Simulation summary

| crystal | symmetry | case | theory | remark | result |
|---|---|---|---|---|---|
| cubic antiperovskite Mg3SbN | - | - | r2SCAN meta-GGA | - | vib. free energy (50 K) 48 meV per atom; vib. free energy (100 K) 46 meV per atom; vib. free energy (200 K) 33 meV per atom; vib. free energy (298 K) 12 meV per atom; vib. free energy (600 K) -93 meV per atom; vib. free energy (1000 K) -290 meV per atom |
| BaCaSn | Pnma | free carriers (electrons) | HSE06+SOC | - | thermoelectric power at 600 K and a carrier density of 1e+18 cm⁻³ -439 uV/K; thermoelectric power at 600 K and a carrier density of 1e+19 cm⁻³ -269 uV/K; thermoelectric power at 600 K and a carrier density of 1e+20 cm⁻³ -114 uV/K; thermoelectric power at 600 K and a carrier density of 1e+21 cm⁻³ -69 uV/K |
| TaSbO5 | C2/c | for T = 300 K | r2SCAN meta-GGA | - | median free path ℓ of the phonons that carry heat 13 nm; median vg of heat-carrying phonons 4.4 km/s; median heat-carrier lifetime 2.7 ps |
| LaRh2O6 | P-31m | for T = 600 K | r2SCAN meta-GGA | - | lattice thermal conductivity (κl) along [100] 3.4 W m-1 K-1; lattice contribution to the b-axis thermal conductivity 3.4 W m-1 K-1; lattice part of the thermal conductivity along c 2.2 W m-1 K-1 |
| NiCO3 | R-3c | - | r2SCAN+U | - | rms thermal displacement of Ni atoms parallel to c at 298 K 0.071 Å; 298 K rms displacement ⟨u_⊥c²⟩^(1/2) of nickel atoms 0.062 Å; rms thermal displacement of C atoms parallel to c at 298 K 0.070 Å; 298 K rms displacement ⟨u_⊥c²⟩^(1/2) of carbon atoms 0.062 Å; rms thermal displacement of O atoms parallel to c at 298 K 0.087 Å; 298 K rms displacement ⟨u_⊥c²⟩^(1/2) of oxygen atoms 0.068 Å |
| LiGaSe2 | Pna21 | at 300 K | r2SCAN meta-GGA | - | 50% thermal conductivity accumulation frequency at 100 nm grain size 49 1/cm; 90% thermal conductivity accumulation frequency at 100 nm grain size 100 1/cm |
| RbSm(CO3)2 | C2/c | - | r2SCAN meta-GGA | - | mean on-site force constant Φii of Rb 44 N/m; mean on-site force constant Φii of Sm 224 N/m; mean on-site force constant Φii of C 894 N/m; mean on-site force constant Φii of O 388 N/m |
| MgPt3O6 | Cmmm | - | r2SCAN meta-GGA | - | relative change in cell parameter a (%) for a relative volume change of 1% 0.33; percent change in lattice parameter b per 1% change in volume 0.32; per cent change in c-axis length for a unit-cell volume change of 1 per cent 0.35 |
| AgSb2F12 | P-1 | F 1s core level, reference: LiF, in space group 225 | r2SCAN meta-GGA | - | XPS chemical shift 0.61 eV; ΔBE (initial-state contribution) 1.74 eV; core-hole screening contribution to the binding energy shift -1.13 eV |
| SrFe(PO4)F2 | P2_1/c | - | r2SCAN+U | - | hull distance 0.0 meV per atom; ρ 4.19 g/cm^3 |
| V2GeC | P6_3/mmc | - | r2SCAN meta-GGA | - | plasma energy ħω_p along a 4.2 eV; c-axis plasma frequency 4.0 eV |
| MgGa2SiAs4 | I-42m | - | HSE06+SOC | - | intrinsic Saa(900 K) -544 uV/K; undoped c-axis Seebeck coefficient at 900 K -382 uV/K |
| InGeS3 | C2/m | for T = 600 K | r2SCAN+rVV10 | - | median free path ℓ of the phonons that carry heat 5.1 nm; median vg of heat-carrying phonons 2.1 km/s; median heat-carrier lifetime 2.1 ps |
| ZnBeS2 | I-42d | p-type conduction | HSE06+SOC | - | thermoelectric power at 600 K and a carrier density of 1e+18 cm⁻³ 678 uV/K; thermoelectric power at 600 K and a carrier density of 1e+19 cm⁻³ 480 uV/K; thermoelectric power at 600 K and a carrier density of 1e+20 cm⁻³ 288 uV/K; thermoelectric power at 600 K and a carrier density of 1e+21 cm⁻³ 123 uV/K |
| ErPtSb | F-43m | electrons | r2SCAN+SOC | The undoped crystal's own electrons and holes change the coefficient by 10 μV/K or more up to 10¹⁸ per cm³ at 600 K and up to 10¹⁹ at 900 K, and the second set's often at heavier doping and lower temperature too. Those values hang on the gap, and on giving electrons and holes the same relaxation time. In the DFT code and without spin-orbit coupling, HSE06 gives these bands a gap of 0.67 eV | (PF/τ)_max (300 K, abs(S) ≥ 100 μV/K) 22 ×10¹⁰ W/(m K² s) |
| CoCr2Se4 | C2/m | - | r2SCAN meta-GGA | - | highest phonon frequency ω_max 292 1/cm; average phonon frequency 171 1/cm; Debye temperature ΘD based on the mean phonon frequency ⟨ω⟩ 328 K; width of the largest phonon bandgap 25 1/cm; zero-point vibrational energy (ZPVE) 31.8 meV per atom; constant-volume specific heat (Cv, 298 K) 0.342 kJ/(kg K) |